Simulation summary

compound, symmetry, theory, cell volume per atom [Å3/atom]
Tl2Mn3S4, Ibam, r2SCAN+rVV10, 22.9
VMn2B3, Cmcm, r2SCAN, 8.7